{"compound": "near-interface W_Si in the SiO2/Si3N4 system", "system": "layer: amorphous SiO2, distance from interface 2: 1.2 Å, bonded atoms: 1 N + 3 O", "method": "HSE", "remark": "one site in one model; includes a wider rearrangement of the stack; not converged with the cell's size; this method missed its lab check; includes rebonding", "ΔQ (0/-2) [amu^½ Å]": 17.0}